DFT results

scrutinyite-type SnO₂ (001) surface, film 13.1 angstroms in thickness
functional: DFT (LDA)
E_vac − E_VBM: 7.6 eV
observed: SnO2 (P42/mnm): ionisation energy = 8.6 eV

TiVMo₂O₈ [P1̄]
functional: RPBE
density of states within about 0.4 eV of the Fermi energy: 0.596 states/eV per atom
spin polarisation near the Fermi level: 5.19 %
largest local spin magnetic moment μ_spin: 0.951 Bohr magnetons

Sn₃SeTe₂ [P3̄m1], neutral Te vacancy (V_{Te}), relative to the pure elements, supercell of 24 atoms
functional: DFT-PBEsol
defect formation energy: 2.0 eV

LiFeP (100) surface [P4/nmm], film 9.1 angstroms in thickness
functional: PET-OMat-S (machine-learned potential)
γ_surf: 1.5 J m-2

HfGe2 [Cmcm], (001) surface, 3.8 Å film
functional: DFT-PBEsol
electron work function: 4.4 eV

InAu₇O₄ [C2/m], neutral O interstitial (Oᵢ), 36-atom simulation cell
functional: DFT-PBE
displacement d_max of the most displaced host atom: 2.082 Å

Ga3As2Sb [I-4m2], (100) surface, 6.3 Å film
functional: DFT-PBE
EA: 4.6 eV

ordered Sn₀.₆₂₅Ge₀.₁₂₅Si₀.₂₅ [Cm]
functional: GFN1-xTB (tight binding)
VRH shear modulus G: 19.12 GPa
VRH Young's modulus: 51.79 GPa
Γ-point frequency of the computational cell's topmost phonon branch: 347.6 cm^-1
enthalpy of mixing ΔH_mix from the R3m end members Ge₃Si and Sn₃Si: -93.70 meV per atom
Poisson's ratio ν_H in the Hill approximation: 0.354
empirically predicted hardness H_V: 2.887 GPa